PET-MAD, in a cluster expansion on structures that the potential relaxed and DFT didn't predicts that ZnTiN2 (I-42d) (pair: Ti Zn) has an order–disorder Tc (MLIP cluster expansion) of 1460 K, an onset temperature of the fully disordered phase (ML-potential cluster expansion) of 1480 K, a fraction of antisite defects at 1000 K (ML potential cluster expansion) of 0.0 % and an ordering energy from an MLIP-based cluster expansion of 85 meV/atom.